HfSbTe(100) surface (Immm, #71) (5.8 Å thin film) was studied in r2SCAN+rVV10, where its computed band gap equals 0.00 eV.